First-principles data

| crystal | case | method | remark | mean length of the stretching bonds [Å] |
|---|---|---|---|---|
| Q³ α-cristobalite SiO2(101) surface (4.9 SiOH nm⁻²) | band of the Si-O stretch of OH bonded to Hf and Si (one mode per cell) at the reacting site after the step O-HfCl3* + MeNH2 → O-HfCl2(NHMe)* + HCl (earlier: HfCl4 binds at O-H and loses Cl as HCl), 1.6 nm² cell | rev-vdW-DF2 | the product may have lower forms | 1.685 |